Calculated properties

Cu2Ga2SeTe3 (C2), -1.2% biaxial strain in the (001) plane
functional: hybrid DFT (HSE06)
length of lattice vector a: 13.00 Å
cell length b: 5.901 Å
unit-cell edge length c: 6.009 Å
calculated density: 5.846 g/cm3
average nearest-neighbor distance ⟨dNN⟩: 2.495 Å
minimum first-shell distance around Te: 2.570 Å

MoPt2S6 (No. 12)
functional: PBEsol+SOC
net magnetic moment μ: 0.2 μB/atom

ordered MgSiP1.5Sb0.5 (No. 5)
functional: PBEsol+D3
remark: doubtful: it includes the strain energy of another functional's geometry
E_f: -0.3 eV/atom

VWRhPt (Pmmm)
functional: DFT (r2SCAN)
min. optical phonon freq. at Γ (imag. as negative): 107.8 1/cm

CaGeO3 perovskite (No. 62), (100) biaxial strain, ε∥ = -2.25%, ε⊥ = 0
functional: hybrid DFT (HSE06)
calculated E_gap: 4.5 eV

Al2SeSBr2 (No. 2)
functional: HSE06+D3
calculated density: 3.119 g/cm3
average nearest-neighbor distance ⟨dNN⟩: 2.283 Å
length of lattice vector a: 7.492 Å
cell length b: 7.501 Å
unit-cell edge length c: 8.040 Å
mean first-shell distance ⟨R⟩ for the Br site: 2.245 Å

PdSnIn2 (No. 65)
functional: optB88-vdW
mean atomic volume: 25 Å^3/atom

BaNi2P2 (No. 139)
functional: hybrid DFT (HSE06)
calculated E_gap: 0.0 eV
experiment: band gap 0 eV (122 type, a metal, no gap)

MgSnPAs (No. 9)
functional: DFT-PBEsol
Debye temperature (elastic): 273.9 K

WAg2Cu (No. 47)
functional: r2SCAN+D3(BJ)-ATM
mean atomic volume: 15 Å^3/atom

ordered Cs0.25Rb0.25K0.5CdAs (No. 12)
functional: hybrid DFT (HSE06)
mean atomic volume: 32 Å^3/atom

InGaAlP3 (No. 8)
functional: PET-OMAD-S+D3(BJ) (machine-learned potential)
mean atomic volume: 21 Å^3/atom